Calculated properties

| formula | symmetry | case | method | remark | result |
|---|---|---|---|---|---|
| AgCu2Ti2 | R3m | - | PBE | - | ΔEf 0.1 eV/atom |
| GeSiO4 | Cc | - | mBJ | - | electron effective mass 0.67 m0 |
| HgFeAl4S8 | F-43m | - | MACE-MPA-0 (machine-learned potential) | - | ΔEf -0.8 eV/atom |
| PbMgSSe | Pmm2 | - | PBE | - | cell volume per atom 27 Å^3/atom |
| Ge2SSe3 | C2 | - | PBEsol | - | hole effective mass mh* harmonically averaged over directions 0.446 m0 |
| Cu2NiSnS4 | I-4 | -2.25% biaxial strain in the (001) plane, other dimensions held | PBEsol | doubtful | energy relative to the unstrained structure 11.21 meV/atom |
| ScInN2 | Cm | - | PBE | - | hole effective mass mh* harmonically averaged over directions 0.682 m0 |
| HfTaN2 | P-3m1 | - | rev-vdW-DF2 | - | lowest Γ-point phonon frequency excluding acoustic modes (imaginary reported as negative) 123.5 1/cm |
| ErNbO4 (erbium niobate) | I-4m2 | - | HSE06 | - | net magnetic moment μ 0.5 μB per atom |
| Y2TlP3 | P-6m2 | - | PBEsol | - | cell volume per atom 23 Å^3/atom |
| GaAlAsSb | R3m | biaxial ε∥ = +2%, (10-10) plane | PET-MAD-S 1.6 (machine-learned potential) | - | energy relative to the unstrained structure 7.842 meV/atom; mean in-plane stress (negative in compression) 2.336 GPa |
| NbMo | R-3m | - | PBE | - | electronic density of states near the Fermi level (within about 0.2 eV) 0.861 states/eV per atom; mean magnitude of the group velocity on the Fermi surface 6.036 10⁵ m/s |